Within r2SCAN meta-GGA, Cd4 Ge2 Li2 Mg11 Te18 (space group No. 21) is found to have a volume of 34 Å³ per atom.
Within r2SCAN meta-GGA, Co3 Ni2 O8 (space group No. 12) is found to have a computed band gap of 0.0 eV.